Simulation summary

According to DFT-PBEsol, Zr4AuAg (110) [P4/mmm, no. 123] (t_film = 6.9 Å) has a calculated band gap of 0.0 eV.
According to DFT-HSE06, a neutral Nb-site vacancy (VNb) in NbWGe2Si2 [P4mm, no. 99] (supercell of 24 atoms) has a density of states within about 0.4 eV of the Fermi level of 0.281 states/eV per atom.
Experiment gives Al (Fm-3m) a mean surface energy of 1.08 J/m² (polycrystal). At the PET-OMAD-S (machine-learned potential) level, Al (110) [I4/mmm, no. 139] (t_film = 10.0 Å) (remark: doubtful) shows a surface energy of 1.1 J/m².
At the r2SCAN+SOC level, ordered Sc2S0.5Se2.5 [C2/m, no. 12] (remark: doubtful: the average over energy may be far from the value at the Fermi level itself, and can even change the other way) shows a density of states within about 0.4 eV of the Fermi level of 0.111 states/eV per atom.
At the DFT-PBEsol level, a Ge-on-Sn substitution (GeSn) in In2SnS [I-42d, no. 122] (1/8 substitution) shows a substitution energy of 0.0 eV.
According to DFT-PBEsol, 9R Li (0001) [R-3m, no. 166] (t_film = 22.3 Å) has a surface energy of 0.6 J/m².
At the DFT-PBEsol level, a neutral interstitial O atom (O_i) in Ti3Si [Pm-3n, no. 223] (supercell size: 32 atoms, chemical potential limit: Si-rich) shows a formation energy of -3.7 eV.
At the DFT-r2SCAN level, CaY5Ag3 [Amm2, no. 38] shows a volume of 28 Å³ per atom.